With HSE06 ΔSCF on r2SCAN+rVV10 geometries, we obtain for a surface As atom (bonded to 3 Ga, and to Al of the adsorbate; 0.2 Å below the adsorbate-free surface's top heavy atom) beside intact adsorbed AlEt3 on bare GaAs(110) (coverage 0.74 per nm²) (remark: its lab check passed, but had no case like this; partly dissociated, with a bond stretched by over 18%; its calibration, in a metal, may not carry over) an As 3d5/2 core ionization energy (relative to the vacuum level of the surface with no adsorbate, calibrated using one experimental peak) of 45.98 eV.
With HSE06 ΔSCF on r2SCAN+rVV10 geometries, we obtain for a surface As atom (bonded to 2 Ga and In, and to Hf of the adsorbate; 0.5 Å below the adsorbate-free surface's top heavy atom) beside intact adsorbed HfCl4 on bare In0.5Ga0.5As(110) (coverage 0.69 per nm²) (remark: its lab check passed, but had no case like this; the alloy is an ordered stand-in; its calibration, in a metal, may not carry over) an As 3d5/2 core ionization energy (relative to the vacuum level of the surface with no adsorbate, calibrated using one experimental peak) of 45.80 eV.
With HSE06 ΔSCF on r2SCAN+rVV10 geometries, we obtain for an As atom (in a molecule with no bond to the surface; bonded to 3 C) of intact adsorbed AsEt3 on α-cristobalite SiO2 (101) with silanol number α_OH = 4.9 nm⁻² (single silanols) (θ = 0.61 nm⁻²) (remark: its lab check passed, but had no case like this; its calibration, in a metal, may not carry over) an As 3d5/2 core ionization energy (relative to the vacuum level of the surface with no adsorbate, calibrated using one experimental peak) of 47.32 eV.